First-principles data

We ran r2SCAN+rVV10 on the (100) HgGeSe surface (P2₁/m, No. 11) and found that its vacuum work function is 4.32 eV.
When Na₄NiPdC₁₂ (P4/mmm, No. 123) is calculated with HSE06 hybrid DFT, the clamped-ion dielectric permittivity ε(∞) is 3.99, the lowest zone-centre optical mode frequency is 63 cm⁻¹ and the maximum phonon frequency ω_max at Γ (with NAC) is 2193 cm⁻¹.